Crystal & Symmetry & System & Theory & Mean U by linear response [eV] & Mean V to the ligands by linear response [eV] & D share of the valence-band top by PBEsol+U+V [%] \\
\hline
MgMo2O4 & Fd-3m & element: Mo & PBEsol+U+V & 4.28 & 0.83 & 62 \\
α-Cu3V2O8 & P-1 & element: Cu & PBEsol+U+V & 9.51 & 1.17 & 12 \\